First-principles data

Crystal, Symmetry, System, Method, Remark, Result
hexagonal GeNb3S6, P6_3/mcm, -, hybrid DFT (HSE06), -, theoretical band gap 0.0 eV
orthorhombic LiMnF3, Pnna, -, DFT-PBE, -, largest atomic moment 4.18 μB; magnetisation 0.00 T; lead of parallel spins over the best other order -20.7 meV per magnetic atom
hexagonal LaAuGa, P6_3/mmc, spin-restricted, DFT (r2SCAN), -, volume 24 Å³ per atom
tetragonal BaAc2Cu2O6, I4/mmm, -, DFT (r2SCAN), -, largest atomic moment 0.49 μB; magnetisation 0.00 T; lead of parallel spins over the best other order -67 meV per magnetic atom
monoclinic CoV2Se4, C2/m, -, DFT (r2SCAN), the magnetic order is undecided, net moment 0.0 μB per atom
rhombohedral SiTe, R3m, -, DFT-PBE, -, volume 25 Å³ per atom
orthorhombic CdCO3, Pnma, -, hybrid DFT (HSE06), -, theoretical least direct gap 5.05 eV
rhombohedral RbYS2, R-3m, -, hybrid DFT (HSE06), -, theoretical least direct gap 3.99 eV